Calculations on Ga2AlAs3 (I-4m2) (+1.5% uniaxial strain along [100]) with PBEsol yield a CBM effective mass of 0.05 mₑ. Calculations on rock-salt BaTe (Fm-3m) (-2% biaxial strain in the (001) plane) with r²SCAN (remark: doubtful) yield a CBM effective mass of 0.37 mₑ.